{"compound": "uncovered (110) face of tungsten", "system": "surface W atom (bonded to H and 10 W; level with the adsorbate-free surface's top heavy atom) beside intact adsorbed SiMe3(NHSiMe3), adsorbed at an areal density of 0.88/nm²", "method": "PBEsol ΔSCF on r2SCAN+rVV10 geometries", "remark": "its lab check passed, but had no case like this; at best metastable, as a reacted form is lower", "core-level W 4f7/2 binding energy (from the Fermi level, calibrated to one measured line) [eV]": 31.18, "core-level W 4f7/2 binding-energy shift (relative to the substrate's own line) [eV]": -0.21}
{"compound": "uncovered (110) face of molybdenum", "system": "W atom (in Cl4W; bonded to 4 Cl, and to 3 Mo of the surface) of the adsorbed product of the step WCl5 → WCl4* + Cl*, adsorbed at an areal density of 0.89/nm²", "method": "r2SCAN ΔSCF on r2SCAN+rVV10 geometries", "remark": "its lab check passed, but had no case like this; its calibration, in a metal, may not carry over; the product may have lower forms; less sure for a transition metal in a compound", "core-level W 4f7/2 binding energy (from the Fermi level, calibrated to one measured line) [eV]": 31.54}